At the DD-PBE0 level, N on O's site in amorphous In-Ga-Zn oxide (In:Ga:Zn = 3:2:1) (at an O site originally bonded to Ga at 1.88 Å, Zn at 2.15 Å, In at 2.17 Å, Ga at 2.25 Å) (remark: a learned potential made the glass; not checked against measurements, and a related check on crystals missed; a single hole may be bound too weakly; one site in one model) shows an effective electron correlation energy (U) of 0.14 eV. At the HSE06 (relaxed in HSE06) level, oxygen interstitial in a-Ga2O3 (mean over sites) (remark: a learned potential made the glass; not checked against measurements, and a related check on crystals missed) shows an effective electron correlation energy (U) of -0.79 eV. According to DFT (r2SCAN), oxygen interstitial defect in a-In-Zn-O, In/Zn = 5/1 (at a site where it rests at charge 0 as a peroxide ion, with O bonded to In at 2.12 Å, In at 2.19 Å, and O bonded to In at 2.18 Å, In at 2.42 Å) (remark: a learned potential made the glass; not checked against measurements, and a related check on crystals missed; a single hole may be bound too weakly; one site in one model) has an effective electron correlation energy (U) of -0.52 eV. At the DFT (r2SCAN) level, an interstitial O2 molecule in amorphous In-Ga-Zn oxide (In:Ga:Zn = 1:4:1) (at a site beside a void where it rests at charge 0 as a triplet O2 molecule, with O bonded to no metal, and O bonded to In at 2.62 Å) (remark: a learned potential made the glass; not checked against measurements, and a related check on crystals missed; one site in one model; includes a lasting rearrangement of the glass) shows an effective electron correlation energy (U) of 0.36 eV. At the DD-PBE0 level, interstitial O in amorphous In-Ga-Zn oxide (In:Ga:Zn = 1:3:2) (at a site where it rests at charge 0 as a peroxide ion, with O bonded to Ga at 1.87 Å, Zn at 2.03 Å, and O bonded to Zn at 2.13 Å, In at 2.20 Å) (remark: a learned potential made the glass; not checked against measurements, and a related check on crystals missed; a single hole may be bound too weakly; one site in one model; includes a lasting rearrangement of the glass) shows an effective electron correlation energy (U) of -0.82 eV. According to HISS, As on Ga's site near the interface of Al2O3 on As-terminated In0.5Ga0.5As(001) (8.4 Å into the In0.5Ga0.5As from interface 2, the lower As-terminated (001) face of In0.5Ga0.5As against Al2O3, at a site bonded to 4 As) (remark: one site in one model; the same calculation in HSE06 missed its lab check) has an effective correlation energy U_eff at charge state +1 of 0.30 eV. According to hybrid DFT (HSE06), a single N-for-O substitution in an amorphous InGaZnO4 model obtained by cooling at 270 K ps⁻¹ (at an O site originally bonded to Ga at 1.82 Å, In at 2.14 Å, In at 2.32 Å) (remark: a learned potential made the glass; not checked against measurements, and a related check on crystals missed; a single hole may be bound too weakly; one site in one model) has an effective electron correlation energy (U) of -0.76 eV. According to hybrid DFT (HSE06), a-In-Ga-Zn-O (In:Ga:Zn = 5:1:6) containing an O_i defect (at a site where it rests at charge 0 as a peroxide ion, with O bonded to Ga at 1.88 Å, Zn at 1.98 Å, and O bonded to Zn at 1.98 Å, Zn at 2.01 Å) (remark: a learned potential made the glass; not checked against measurements, and a related check on crystals missed; a single hole may be bound too weakly; one site in one model; includes a lasting rearrangement of the glass) has an effective electron correlation energy (U) of -0.93 eV. At the DFT (r2SCAN) level, oxygen interstitial defect in a-In-Zn-O, In/Zn = 1/3 (at a site where it rests at charge 0 as a peroxide ion, with O bonded to Zn at 1.98 Å, Zn at 2.04 Å, Zn at 2.42 Å, and O bonded to Zn at 1.98 Å, Zn at 2.04 Å) (remark: a learned potential made the glass; not checked against measurements, and a related check on crystals missed; a single hole may be bound too weakly; one site in one model) shows an effective electron correlation energy (U) of -0.32 eV. At the HISS level, a Si vacancy near the interface of SiO2 on 4H-SiC(11-20) (3.8 Å into the 4H-SiC from interface 2, at a site bonded to 4 C) (remark: one site in one model; the same calculation in HSE06 missed its lab check) shows an effective correlation energy U_eff at charge state -2 of 0.53 eV and an effective correlation energy U_eff at charge state -3 of 0.61 eV. According to DFT (r2SCAN), interstitial H near the interface of amorphous SiO2 on amorphous InGaZnO4 (6.0 Å into the amorphous SiO2 from interface 2, bonded to 1 O at charge +1, bonded to 1 Si at charge -1) (remark: one site in one model; its depth differs with its charge; the same calculation in HSE06 missed its lab check) has an effective correlation energy U_eff at charge state 0 of -2.96 eV. At the HSE06 (relaxed in HSE06) level, an O2 molecule at an interstitial site in amorphous InGaZnO with an In:Ga:Zn ratio of 3:1:1 (at a site beside a void where it rests at charge 0 as a triplet O2 molecule, with O bonded to no metal, and O bonded to In at 2.61 Å) (remark: a learned potential made the glass; not checked against measurements, and a related check on crystals missed; one site in one model) shows an effective electron correlation energy (U) of 0.51 eV. According to DFT (r2SCAN), a substitutional nitrogen impurity (N_O) in amorphous In-Ga-Zn-O of composition In:Ga:Zn = 1:1:4 (at an O site originally bonded to Zn at 1.87 Å, Zn at 1.92 Å, Zn at 1.93 Å, In at 2.24 Å) (remark: a learned potential made the glass; not checked against measurements, and a related check on crystals missed; a single hole may be bound too weakly; one site in one model; in a larger cell the conduction band may take its electrons) has an effective electron correlation energy (U) of 0.33 eV. According to hybrid DFT (HSE06), a self-trapped hole center in the peroxide configuration (q = +2) in amorphous In-Ga-Zn oxide (3:1:2 cation ratio) (on atoms within a few Å of an O site at the top of the valence band, originally bonded to Zn at 1.93 Å, Zn at 1.95 Å, Zn at 2.12 Å, In at 2.22 Å) (remark: a learned potential made the glass; not checked against measurements, and a related check on crystals missed; a single hole may be bound too weakly; one site in one model) has an effective electron correlation energy (U) of -0.02 eV. According to DFT (r2SCAN), a substitutional nitrogen impurity (N_O) in amorphous In-Ga-Zn-O of composition In:Ga:Zn = 4:2:3 (at an O site originally bonded to In at 2.05 Å, In at 2.10 Å, In at 2.11 Å) (remark: a learned potential made the glass; not checked against measurements, and a related check on crystals missed; a single hole may be bound too weakly; one site in one model) has an effective electron correlation energy (U) of 1.01 eV. At the TASK level, a vacant O site near the interface of (001)-oriented monoclinic HfO2 on amorphous SiO2 (0.7 Å into the monoclinic HfO2 from interface 1, at a site bonded to 2 Hf) (remark: one site in one model; the same calculation in HSE06 missed its lab check) shows an effective correlation energy U_eff at charge state +1 of 0.65 eV.